Formula  Symmetry  Case  Functional  Remark  Result
Zr2SSe2Te  P3m1  Bi substituting for Te (site 2 of 2), 1 in 8  MACE-MPA-0 (machine-learned potential)  doubtful: it includes the strain energy of another functional's geometry  ΔE_sub 0.74 eV
Pd2Ni3  Immm  -  MACE-MPA-0 (machine-learned potential)  -  atomic volume 12.9 Å^3/atom